pristine Al(111), band of the bend of CH bonded to Al and two C (mixed with the bend of CH bonded to two C; one mode per cell) at the reacting site after the step RuCp2 → Ru(C5H5)* + C5H5*, 1.1 nm² supercell / rev-vdW-DF2 (remark: not checked against measurements; the product may have lower forms) / infrared intensity (per cell, field normal to the surface) 0.0 km/mol
Ni₂Al₃ (#164), boron trapped by the nickel vacancy, B neighbouring 8 Al and 3 Ni, vacancy creation included, B dissolved from rhombohedral α-B, Ni removed to its elemental phase / RPBE on rescaled r2SCAN geometries (remark: not checked against measurements) / solution energy (without zero-point energy) 2.52 eV
the second intermediate in the aqueous cleavage of the Ge-Ge bond of GeH(GeH3)(OH)-GeH3 (a cluster model of germanium) by OH⁻ with N(CH3)4⁺, 3 further explicit waters, etchant at 1 mol/L, its parts already together, associative path; at this point: with the bond broken and a new group on the center / ωB97M-V/SMD//B3LYP-D4 / intrinsic atomic orbital charge on the central Ge 1.02 e / intrinsic atomic orbital charge on the leaving Ge -0.41 e
the reaction Cu(hfac)(vtms)(g) + 3 AlH3(N(CH3)3)(g) → CuAl2(s) + AlH2(hfac)(g) + vtms(g) + 3 N(CH3)3(g) + 7/2 H2(g), hfac: hexafluoroacetylacetonate, vtms: vinyltrimethylsilane, SiC5H12 / CCSD(T) with measured sublimation enthalpies and rev-vdW-DF2's formation energy of the solid / reaction enthalpy at 298 K -0.87 eV